Within r²SCAN+U, the actinium magnesium manganese oxide Ac<sub>2</sub>MgMnO<sub>6</sub> (Fm-3m) is found to have an energy offset ΔE to the next same-spin valence band of 0.00 eV.
the potassium iron zirconium selenide KFeZrSe<sub>3</sub> (P2<sub>1</sub>/m) was studied in r²SCAN+rVV10, where its energy offset ΔE to the next same-spin valence band equals 0.00 eV.
K<sub>3</sub>SbCl<sub>7</sub> (Cm) was studied in r²SCAN+rVV10, where its energy offset ΔE to the next same-spin valence band equals 0.72 eV.
the potassium sodium chromium oxide K<sub>2</sub>NaCrO<sub>4</sub> (I-4) was studied in r²SCAN+U, where its energy offset ΔE to the next same-spin valence band equals 2.32 eV.
Within r²SCAN+U, Ba3Mn2PtO9 (R-3m) is found to have an energy offset ΔE to the next same-spin valence band of 0.00 eV.
Within r2SCAN, the potassium zinc palladium fluoride K<sub>3</sub>Zn<sub>2</sub>PdF<sub>9</sub> (P-3m1) is found to have an energy offset ΔE to the next same-spin valence band of 0.15 eV.
Au<sub>3</sub>O<sub>2</sub>(CO<sub>3</sub>)<sub>2</sub> (P2<sub>1</sub>/c) was studied in r2SCAN, where its energy offset ΔE to the next same-spin valence band equals 0.00 eV.
NaLi3Ni4F12 (Im-3) was studied in r²SCAN+U, where its energy offset ΔE to the next same-spin valence band equals 0.00 eV.
Rb<sub>3</sub>MnGe<sub>2</sub>Br<sub>9</sub> (P-3m1) was studied in r²SCAN+U+rVV10, where its energy offset ΔE to the next same-spin valence band equals 0.26 eV.
the lithium iron chromium oxide Li<sub>4</sub>FeCr<sub>3</sub>O<sub>8</sub> (C2/m) was studied in r²SCAN+U, where its energy offset ΔE to the next same-spin valence band equals 0.05 eV.
Within r²SCAN+U, CoCmO<sub>3</sub> (R-3c) is found to have an energy offset ΔE to the next same-spin valence band of 0.00 eV.
Within r2SCAN, the copper fluoride CuF<sub>3</sub> (P6<sub>3</sub>22) is found to have an energy offset ΔE to the next same-spin valence band of 0.15 eV.
Within r²SCAN+rVV10, Cu3O2Cl2 (P-1) is found to have an energy offset ΔE to the next same-spin valence band of 0.18 eV.
Ni(N2H5)2(SO4)2 (P-1) was studied in r²SCAN+U+rVV10, where its energy offset ΔE to the next same-spin valence band equals 0.28 eV.
Within r²SCAN+U, the barium calcium nickel fluoride BaCaNiF<sub>6</sub> (P-31c) is found to have an energy offset ΔE to the next same-spin valence band of 0.00 eV and an energy distance to the opposite-spin VBM of 0.12 eV.
Cu<sub>2</sub>Mg(PO<sub>4</sub>)<sub>2</sub> (P1) was studied in r2SCAN, where its energy offset ΔE to the next same-spin valence band equals 0.23 eV.
the sodium lanthanum plutonium oxide Na<sub>2</sub>LaPuO<sub>6</sub> (P2<sub>1</sub>/c) was studied in r2SCAN, where its energy offset ΔE to the next same-spin valence band equals 0.00 eV.
LiCe(BH4)3Cl (I-43m) was studied in r2SCAN, where its energy offset ΔE to the next same-spin valence band equals 0.00 eV and its energy distance to the opposite-spin VBM equals 2.80 eV.
Within r2SCAN, the barium ruthenium iridium oxide Ba<sub>2</sub>RuIrO<sub>6</sub> (R-3m) is found to have an energy offset ΔE to the next same-spin valence band of 0.04 eV.
CuGeO<sub>3</sub> (Pbam) was studied in r2SCAN, where its energy offset ΔE to the next same-spin valence band equals 0.00 eV.
Within r2SCAN, Ba<sub>2</sub>Eu(AsO<sub>4</sub>)<sub>2</sub> (R-3m) is found to have an energy offset ΔE to the next same-spin valence band of 0.00 eV.
Within r²SCAN+rVV10, the rubidium gadolinium terbium telluride Rb<sub>2</sub>GdTbTe<sub>4</sub> (P-3m1) is found to have an energy offset ΔE to the next same-spin valence band of 0.00 eV.
Within r²SCAN+rVV10, FrZnCmS3 (Cmcm) is found to have an energy offset ΔE to the next same-spin valence band of 0.00 eV.
the francium gadolinium fluoride FrGd<sub>2</sub>F<sub>7</sub> (Cmmm) was studied in r2SCAN, where its energy offset ΔE to the next same-spin valence band equals 0.00 eV.